We ran PET-OMat-S (machine-learned potential) on half-Heusler DyPtBi (-1.5% (001) biaxial strain) and found that its cell volume per atom is 25.1 A^3/atom. We ran PET-OMat-S (machine-learned potential) on Fe3PtNi8 (space group Pmmm) (-1.5% (100) biaxial strain) and found that its ΔE vs. the undeformed cell is 4.206 meV/atom and its average of the two in-plane principal stresses (tension taken as positive) is -3.989 GPa. We ran GGA-PBEsol on PbCdSeTe (space group Amm2) (at 8 GPa) and found that its longest Pb bond length in the first coordination shell is 3.021 Å and its ΔV/V is -12.68 %. When L12 ScPd3 is calculated with GGA-PBE (remark: without LO-TO splitting), the top zone-centre optical mode is 199 1/cm.